Calculated properties

Crystal, Space group, Theory, Result
CrSnS3, #148, r2SCAN+rVV10, modulus of rigidity 18 GPa; Young's modulus (Y) 45 GPa
Sc4SbS2, #63, r²SCAN, modulus of rigidity 48 GPa; Young's modulus (Y) 122 GPa
Sc2MgHf, P4/mmm, r2SCAN+rVV10, enthalpy of formation -0.01 eV/atom
Rb2Cu2ZrTe4, #21, r2SCAN+rVV10, ρ 5.32 g cm⁻³; energy above the convex hull of competing phases -11 meV per atom; cohesive energy Ec 3.75 eV/atom